Simulation summary

At the LC-ωPBE level, a Si dangling bond with mixed back-bonding (two O, one Si) near SiO₂-covered Si(001), model 2 (0.9 Å into the amorphous SiO2 from interface 1, total charge 0, reaction: Si• + HCl → Si-Cl + H) (remark: one path at one site in one model; a route with other bond changes is lower; not checked against measurements) shows a forward barrier of 0.90 eV and a reverse barrier of 0.79 eV.
According to HISS, a Si dangling bond (backed by three C) near the interface of SiO2 on the polar faces of 4H-SiC (0.8 Å into the 4H-SiC from interface 1, the Si face, (0001), of 4H-SiC against SiO2, total charge -1, reaction: Si-H + H in a bond of the channel → bare Si + H2) (remark: one path at one site in one model; the bonds that change differ from those named; an end point may not be fully relaxed; more than one step, with one saddle converged; the reactants have a lower arrangement; the same calculation in HSE06 missed its lab check) has a forward barrier of 0.35 eV.